DFT (r2SCAN) gives CaLa8Ir4 (space group C2/m) a density of 6.97 g/cm³, an energy above competing phases of 8 meV/atom, a cohesive energy of 5.39 eV/atom and a states at Fermi level of 0.78 per eV per atom. r²SCAN+rVV10 gives NaAcS$_{2}$ (space group I4$_{1}$/amd) a density of 4.79 g/cm³, an energy above competing phases of -12 meV/atom and a cohesive energy of 4.89 eV/atom. DFT (r2SCAN) gives BaIrIn2 (space group Cmcm) a density of 8.82 g/cm³, an energy above competing phases of -5 meV/atom, a cohesive energy of 3.99 eV/atom and a states at Fermi level of 0.48 per eV per atom. DFT (r2SCAN) gives Fe14GaSi (space group P4/mmm) a density of 7.63 g/cm³, an energy above competing phases of 64 meV/atom, a cohesive energy of 4.59 eV/atom and a states at Fermi level of 0.49 per eV per atom. r²SCAN+rVV10 gives MgCd$_{2}$Se$_{3}$ (space group Imm2) a density of 4.88 g/cm³, an energy above competing phases of 9 meV/atom and a cohesive energy of 3.06 eV/atom. DFT (r2SCAN) gives TaMnCo$_{4}$ (space group F-43m) a density of 10.62 g/cm³, an energy above competing phases of 36 meV/atom, a cohesive energy of 5.17 eV/atom and a states at Fermi level of 0.85 per eV per atom. DFT (r2SCAN) gives pyrite-type PdSe$_{2}$ a density of 7.24 g/cm³, an energy above competing phases of 43 meV/atom, a cohesive energy of 3.33 eV/atom and a states at Fermi level of 0.60 per eV per atom. Experiment gives PdSe2 (distorted pyrite-type orthorhombic, Pbca) a density of 6.77 g/cm³. DFT (r2SCAN) gives Ag$_{3}$SnP$_{7}$ (space group P2$_{1}$/m) a density of 4.95 g/cm³, an energy above competing phases of -17 meV/atom and a cohesive energy of 3.32 eV/atom. r²SCAN+rVV10 predicts that AgIn$_{5}$Se$_{8}$ (space group P-42m) has a density of 5.50 g/cm³, an energy above competing phases of 5 meV/atom and a cohesive energy of 3.33 eV/atom. DFT (r2SCAN) predicts that TaAu$_{5}$ (space group C2/m) has a density of 18.29 g/cm³, an energy above competing phases of 72 meV/atom, a cohesive energy of 4.16 eV/atom and a states at Fermi level of 0.37 per eV per atom. DFT (r2SCAN) predicts that Cd2OS (space group I-42d) has a density of 5.59 g/cm³, an energy above competing phases of 72 meV/atom and a cohesive energy of 2.95 eV/atom. DFT (r2SCAN) predicts that GdLu$_{3}$S$_{6}$ (space group P2$_{1}$/m) has a density of 6.54 g/cm³, an energy above competing phases of 3 meV/atom and a cohesive energy of 5.81 eV/atom. DFT (r2SCAN) gives Pd$_{5}$Zn$_{2}$Al (space group Pbam) a density of 10.05 g/cm³, an energy above competing phases of -8 meV/atom, a cohesive energy of 4.03 eV/atom and a states at Fermi level of 0.25 per eV per atom. DFT (r2SCAN) gives Gd$_{2}$Pd$_{2}$Cd (space group P4/mbm) a density of 9.49 g/cm³, an energy above competing phases of -18 meV/atom, a cohesive energy of 4.23 eV/atom and a states at Fermi level of 0.63 per eV per atom. DFT (r2SCAN) gives In$_{2}$SbP (space group I-42d) a density of 5.28 g/cm³, an energy above competing phases of 26 meV/atom and a cohesive energy of 2.97 eV/atom. rev-vdW-DF2 gives nevskite (BiSe) (space group P-3m1) a density of 7.96 g/cm³, an energy above competing phases of 2 meV/atom and a states at Fermi level of 0.07 per eV per atom. When it is measured, the density is 7.98 g/cm³. r²SCAN+rVV10 predicts that CaY$_{2}$O$_{4}$ (space group Fd-3m) has a density of 4.27 g/cm³, an energy above competing phases of 67 meV/atom and a cohesive energy of 6.86 eV/atom. r²SCAN+rVV10 gives In$_{2}$AlN$_{3}$ (space group Imm2) a density of 6.10 g/cm³, an energy above competing phases of 49 meV/atom and a cohesive energy of 4.51 eV/atom. DFT (r2SCAN) gives double perovskite Sr$_{2}$InReO$_{6}$ a density of 7.20 g/cm³, an energy above competing phases of 37 meV/atom and a cohesive energy of 5.45 eV/atom. DFT (r2SCAN) gives SrLa$_{2}$Ta$_{2}$N$_{6}$ (space group I4/mmm) a density of 7.95 g/cm³, an energy above competing phases of -9 meV/atom and a cohesive energy of 6.46 eV/atom. r²SCAN+rVV10 gives Hg$_{3}$Te$_{2}$Se (space group Cc) a density of 7.91 g/cm³, an energy above competing phases of 13 meV/atom, a cohesive energy of 1.84 eV/atom and a states at Fermi level of 0.01 per eV per atom. r²SCAN-L gives Zr$_{2}$VAl$_{3}$ (space group R-3m) a density of 4.81 g/cm³ and a states at Fermi level of 0.26 per eV per atom. DFT (r2SCAN) gives LaAu$_{2}$AlGe (space group P4/nmm) a density of 10.11 g/cm³, an energy above competing phases of -26 meV/atom, a cohesive energy of 4.42 eV/atom and a states at Fermi level of 0.34 per eV per atom. DFT (r2SCAN) predicts that CaSc16Al47 (space group I4/mmm) has a density of 3.03 g/cm³, an energy above competing phases of 33 meV/atom, a cohesive energy of 4.13 eV/atom and a states at Fermi level of 0.33 per eV per atom. DFT (r2SCAN) predicts that Y$_{2}$NiGaSn$_{5}$ (space group Amm2) has a density of 6.97 g/cm³, an energy above competing phases of 44 meV/atom, a cohesive energy of 4.04 eV/atom and a states at Fermi level of 0.35 per eV per atom. r²SCAN+rVV10 predicts that Rb$_{2}$Pb$_{2}$Se$_{3}$ (space group P2$_{1}$/c) has a density of 5.79 g/cm³, an energy above competing phases of 17 meV/atom and a cohesive energy of 3.22 eV/atom. r²SCAN+U gives Co15Sn(CO3)16 (space group R-3) a density of 4.23 g/cm³ and an energy above competing phases of 25 meV/atom. r²SCAN+rVV10 predicts that Mg2Cd2TeSe3 (space group C2) has a density of 4.61 g/cm³, an energy above competing phases of 47 meV/atom and a cohesive energy of 3.10 eV/atom. DFT (r2SCAN) gives Zr$_{2}$V$_{3}$Si$_{4}$ (space group P2$_{1}$/c) a density of 5.55 g/cm³, an energy above competing phases of -60 meV/atom, a cohesive energy of 5.73 eV/atom and a states at Fermi level of 0.47 per eV per atom. DFT (r2SCAN) gives LaZnC (space group C2/m) a density of 5.88 g/cm³, an energy above competing phases of 26 meV/atom, a cohesive energy of 4.67 eV/atom and a states at Fermi level of 0.76 per eV per atom. r²SCAN+rVV10 gives Rb$_{3}$GeSe$_{3}$ (space group C2/c) a density of 4.05 g/cm³, an energy above competing phases of -24 meV/atom and a cohesive energy of 3.27 eV/atom. DFT (r2SCAN) predicts that V$_{3}$SeCl$_{7}$ (space group P3m1) has a density of 3.09 g/cm³, an energy above competing phases of 21 meV/atom and a cohesive energy of 3.85 eV/atom.